| compound | space group | case | method | density of states within about 0.2 eV of the Fermi level [states/eV per atom] |
|---|---|---|---|---|
| Sc3Ru2Ir | - | (10-10) thin film, about 8 Å thick ({211} on the underlying cubic axes), with Pt for the outermost Ir | LDA | 0.634 |
| orthorhombic CuZn3Ga | #63 | - | TASK | 0.180 |